Relaxed structures from a DFT study of the reaction SiH2Cl2* → SiHCl2* + H* on Ni/Si-terminated NiSi(111) precovered with 2.6 PF3 per nm²

They can include metastable forms and reference structures, such as a clean host or a free molecule. Learned potentials proposed many of the starting structures, and made any amorphous part.

A slab (F9Ni42P3Si48), relaxed in rev-vdW-DF2 with the first 51 atoms held:
102
Lattice="12.2077 0 0 -3.6401 9.4845 0 0 0 25" pbc="T T F"
Si 10.925 0.632 6
Si 5.643 3.794 6
Si 0.36 6.955 6
Ni 10.224 2.833 6.214
Ni 4.942 5.995 6.214
Ni -0.341 9.156 6.214
Si 5.426 0.475 6.349
Si 0.144 3.637 6.349
Si 7.069 6.798 6.349
Si 1.746 1.488 6.425
Si 8.671 4.65 6.425
Si 3.389 7.811 6.425
Ni 3.874 2.291 6.56
Ni -1.409 5.453 6.56
Ni 5.516 8.614 6.56
Si 8.455 1.331 6.774
Si 3.172 4.492 6.774
Si -2.11 7.654 6.774
Ni 6.365 2.25 7.511
Ni 1.083 5.412 7.511
Ni 8.008 8.573 7.511
Ni -0.119 1.743 7.78
Ni 6.806 4.905 7.78
Ni 1.523 8.066 7.78
Si 9.998 2.662 8.517
Si 4.716 5.824 8.517
Si -0.567 8.985 8.517
Ni 2.372 1.702 8.731
Ni 9.297 4.863 8.731
Ni 4.015 8.025 8.731
Si 6.102 0.357 8.942
Si 4.499 2.505 8.866
Si 0.82 3.518 8.942
Si -0.783 5.667 8.866
Si 7.745 6.68 8.942
Si 6.142 8.828 8.866
Ni 8.229 1.16 9.077
Ni 2.947 4.321 9.077
Ni -2.336 7.483 9.077
Si 0.603 0.2 9.291
Si 7.528 3.361 9.291
Si 2.246 6.522 9.291
Ni 10.721 1.119 10.028
Ni 5.438 4.28 10.028
Ni 0.156 7.441 10.028
Ni 4.236 0.612 10.296
Ni -1.046 3.773 10.296
Ni 5.879 6.934 10.296
Si 2.147 1.531 11.033
Si 9.072 4.692 11.033
Si 3.789 7.854 11.033
Ni 6.732 0.564 11.202
Ni 1.436 3.727 11.24
Ni 8.367 6.888 11.221
Si 8.874 1.356 11.404
Si 5.175 2.375 11.435
Si 3.58 4.507 11.392
Si -0.116 5.541 11.421
Si -1.715 7.687 11.413
Si 6.832 8.701 11.464
Ni 0.389 0.02 11.592
Ni 7.311 3.164 11.56
Ni 2.034 6.322 11.553
Si -0.334 2.231 11.786
Si 6.63 5.389 11.858
Si 1.351 8.555 11.863
Ni 9.762 3.153 12.533
Ni 4.524 6.295 12.553
Ni -0.812 9.432 12.63
Ni 3.28 2.598 12.807
Ni -1.965 5.762 12.83
Ni 4.938 8.96 12.807
Si 6.605 0.358 13.571
Si 1.252 3.381 13.63
Ni 0.487 5.615 13.624
Si 8.254 6.659 13.598
Ni 5.729 2.525 13.655
Ni 7.431 8.902 13.689
Si 7.865 3.207 13.892
Si 2.598 6.235 13.868
Si 0.977 0.386 13.977
Ni -0.601 1.958 13.98
Si 4.213 4.36 13.955
Si -0.913 7.449 13.96
Si 9.459 1.254 14.053
Si 5.873 7.351 14.122
Si 4.184 0.99 14.208
Ni 6.414 5.078 14.206
Ni 1.282 8.204 14.211
Si -1.124 4.134 14.257
P -2.133 8.32 15.838
P 6.43 5.065 16.311
P 1.812 8.175 16.263
F 3.326 7.846 16.598
F 8.702 8.651 16.6
F -1.978 6.944 16.676
F -1.141 9.181 16.743
F 6.582 3.671 17.032
F 5.184 5.591 17.125
F 7.552 5.848 17.085
F 1.143 7.138 17.239
F 1.703 9.466 17.16
